r2SCAN gives Ce2 O1 Se2 (Ibam) a net magnetization of 0.40 μB/atom.